Calculated properties

PBEsol + Landauer transport predicts that the bcc Mo(110)/hcp Ti(0001) (4 ML)/bcc Mo(110) junction (layers bottom-up, 15:14:15 surface cells, max. strain 0.9%, close-packed directions parallel) (remark: the same calculation in r2SCAN missed its lab check on sharp joins of pure metals; an idealized interface) has a specific resistance of 2.24 fΩ m², a R̄ of 72.8 % and a Landauer conductance divided by cross-sectional area of 0.3255 ×10¹⁵ S/m².

r2SCAN + Landauer transport predicts that the hcp Ru(0001) / 6 atomic planes of Ta-terminated anti-CdI2-type Ta2N(0001) / hcp Ru(0001) junction (layers given from bottom to top, coincidence supercell of 9:7:9 surface cells, strain ≤ 0.2%, close-packed directions rotated by 19° then 19° from one crystal to the next) (remark: this method missed its lab check on sharp joins of pure metals; an idealized interface) has a specific resistance of 1.45 fΩ m², a R̄ of 71.2 % and a Landauer conductance divided by cross-sectional area of 0.4891 ×10¹⁵ S/m².